optB88-vdW//rev-vdW-DF2 gives the reaction BH2Cl* → BHCl* + H* on Mo(110) (remark: the same calculation in rev-vdW-DF2 missed its lab check) an activation energy from the adsorbed reactant of 0.53 eV and an E$_{TS}$ − E(gas-phase reactant) of -2.07 eV.
optB88-vdW//rev-vdW-DF2 predicts that the reaction Ru(EtCp)(dmpd)* → Ru(EtCp)* + dmpd* on Ru(10-15) (dmpd: 2,4-dimethylpentadienyl) (remark: the same calculation in rev-vdW-DF2 missed its lab check; the barrier may be far too high, as the path may not begin at the reactant's lowest pose) has an activation energy from the adsorbed reactant of 0.58 eV and an E$_{TS}$ − E(gas-phase reactant) of -3.59 eV.